Compound	Case	Method	Remark	Result
the aqueous cleavage of the Si-O bond of Si(OH)3-OSi(OH)3 (a cluster model of SiO2) by HF2⁻	4 further explicit waters, etchant at 1 mol/L, associative path	ωB97M-V/C-PCM//B3LYP-D4	this method missed its lab check	largest free energy barrier at 25 °C measured from the reactants or any preceding minimum 43.8 kJ mol⁻¹; log10 of the Eyring rate constant per bond (s⁻¹) at 25 °C and 1 M etchant 5.1
gas-phase reaction Si(CH3)3(OH) → Si(CH3)2(O) + CH4	-	r2SCAN-D4//PBE0-D3(BJ)	not checked against measurements	ΔH_rxn at 298 K 160.6 kJ mol⁻¹